Calculated properties

Formula; Space group; System; Functional; Result; experimental value
B2 CoAl; Pm-3m; silicon atom occupying an aluminum lattice site, substitution level 1/16; r2SCAN+SOC; DOS within ~0.4 eV of E_F 0.518 states/eV per atom; -
W; Pm-3n; Cu substituting for W (12-fold site), 1 in 32; HSE; DOS within ~0.4 eV of E_F 0.329 states/eV per atom; -
Co5NiAgCu intermetallic; P2; -; GGA-PBEsol; "DOS within ~0.4 eV of E_F 1.164 states/eV per atom; spin polarisation in the vicinity of the Fermi level -71.63 %; highest spin moment of any atom 1.760 Bohr magnetons"; -
PdNb2S6; C2/m; Cl substituting for S (site 1 of 3), 5.56% Cl; TM; DOS within ~0.4 eV of E_F 0.176 states/eV per atom; -
Fe5Si3; P63/mcm; -; AM05; "DOS within ~0.4 eV of E_F 0.948 states/eV per atom; spin polarisation in the vicinity of the Fermi level -32.25 %; highest spin moment of any atom 1.662 Bohr magnetons"; ordered moment = 1.55 μB (Mn5Si3 type, for Fe, other of two inequivalent Fe sites)
Mo2AsP; Pmc21; -; r²SCAN; "DOS within ~0.4 eV of E_F 0.578 states/eV per atom; arithmetic mean of the Voigt and Reuss shear moduli 100.3 GPa; Hill Young's modulus E_H 255.0 GPa; ΔE_mix vs. Pnma MoAs and Pnma MoP 21.64 meV per atom; Poisson's ratio (Hill) 0.271; longitudinal wave velocity of the polycrystalline aggregate 6.310 km/s"; -
NbW3S6Se2; P-6m2; neutral W interstitial, 36-atom cell; OFR2; DOS within ~0.4 eV of E_F 0.215 states/eV per atom; -
Hf3Zr2C2N3; C2/m; Ti substituting for Zr, 1 in 6; HSEsol+SOC; DOS within ~0.4 eV of E_F 0.194 states/eV per atom; -